Task: estimate the r²SCAN result for CuPd2Zr (I4/mmm, tetragonal) (at the lattice parameters of ZrPd2Au).
Answer: intrinsic resistivity at 300 K 14.7 micro-ohm cm

Task: estimate the HSE result for TaZr2SiC4 (P3m1, trigonal) (ε_biax = +3% in the (11-20) plane, all other strains zero).
Answer: calculated band gap E_g 0.00 eV